According to r²SCAN, BaAg4In (No. 216) has a reflectance (450 nm) of 61 %, a reflectance (550 nm) of 71 %, a reflectance (633 nm) of 66 % and a reflectance (650 nm) of 65 %.

According to r²SCAN, TiV5Mo6 (No. 71) has a permittivity at 633 nm (ε1) of -0.64 and a permittivity at 633 nm (ε2) of 28.

According to HSE06, yttrium oxide iodide (No. 129) has a theoretical least direct gap of 4.72 eV, a theoretical band gap with spin-orbit coupling of 4.18 eV and a theoretical least direct gap with spin-orbit coupling of 4.37 eV.

According to HSE06, In3O2F5 (No. 62) has a theoretical band gap of 3.10 eV.

According to r²SCAN+rVV10, Rb3Sc3PaTe8 (R-3m) has an electron density of states mass of 0.66 m_e, an effective density of conduction states at 300 K of 1.3e+19 per cm³, a distance to the next conduction band of its spin of 0.03 eV, a distance to the conduction bottom of the other spin of 0.06 eV, a hole density of states mass of 14 m_e and an effective density of valence states at 300 K of 1.3e+21 per cm³.

According to r²SCAN, LaPd3Ga9 (No. 12) has a plasma frequency of 4.31 eV, a rms Fermi velocity of 5.99 ×10⁵ m/s, a resistivity times mean free path of 17.5 ×10⁻¹⁶ Ω m², a lowest plasma frequency of 4.13 eV, a highest plasma frequency of 4.62 eV and a resistivity times mean free path along best axis of 15.5 ×10⁻¹⁶ Ω m².

At the r²SCAN level, Ba5Au4Zn (No. 123) shows a field gradient Vzz (Zn) of 1.23 ×10²¹ V/m², a field gradient's asymmetry (Zn) of 0.00, a quadrupole coupling size (Zn) of 3.63 MHz and a highest NQR line (Zn) of 1.09 MHz.

At the r²SCAN level, ZnAlF5 (No. 15) shows a mean Bader basin volume (Zn) of 9.0 Å³, a mean Bader basin volume (Al) of 3.0 Å³ and a mean Bader basin volume (F) of 13.6 Å³.

According to r²SCAN, KSrRhO3 (No. 12) has a states at the Fermi level of 0.28 per eV per atom.

According to r²SCAN, Ti3Zn4Ga2 (No. 12) has an absorption of a small sphere in water (400 to 700 nm) of 14 μm²/μm³ and an absorption of a small sphere in water (700 to 1350 nm) of 5.5 μm²/μm³.

According to r²SCAN+rVV10 shifted to the HSE06 gap, C8H6Cl2Cu2N4 (No. 14) has a refractive index at long wavelengths of 2.33, an electronic permittivity of 5.41, a refractive index at 589 nm of 2.18, a birefringence at long wavelengths of 0.782, a birefringence at 589 nm of 0.497 and an onset of direct absorption at 1 per μm of 1.78 eV.

At the r²SCAN level, Sc2Ti4Ga3C3 (No. 15) shows a states at the Fermi level per eV per atom of its element (Sc 3d) of 0.44, a states at the Fermi level per eV per atom of its element (Ti 3d) of 0.59, a states at the Fermi level per eV per atom of its element (Ga 4s) of 0.015, a states at the Fermi level per eV per atom of its element (Ga 4p) of 0.14 and a states at the Fermi level per eV per atom of its element (C 2p) of 0.055.

At the r²SCAN level, V2N (Pbcn) shows a states at the Fermi level per eV per atom of its element (V 3d) of 0.86 and a states at the Fermi level per eV per atom of its element (N 2p) of 0.048.

According to r²SCAN, Y4GaAl (No. 15) has a formation energy of -0.36 eV/atom.

According to r²SCAN, La3AgAl3 (No. 12) has a unscreened plasma energy of free electrons of 2.31 eV, a least unscreened plasma energy over polarisations of 2.09 eV, a lowest plasmon of 11.92 eV, a plasmonic quality −ε1/ε2 at 633 nm of 0.15, a sunlight absorbed by an opaque piece of 39 % and a daylight through a 10 nm film of 21 %.

According to r²SCAN, Ba8Zn2In3 (P2/m) has a density of 4.86 g/cm³.